1. Si (silicon), substitutional Ga dopant adjacent to a Cr interstitial (Ga$_{Si}$–Cr$_{i}$), charge +1, spin 2, about Cs symmetry, nucleus: Cr with 1 Ga at 2.46 Å and 9 Si at 2.52 to 2.82 Å, part of the defect and with the most spin: DD-PBE0 on HSE06 geometries (remark: transition-metal guests' couplings missed their lab check; the orbital term is left out, and may be large) isotropic ⁵³Cr hyperfine coupling a 15.5 MHz, axial ⁵³Cr hyperfine coupling b (A∥ = a + 2b) -2.76 MHz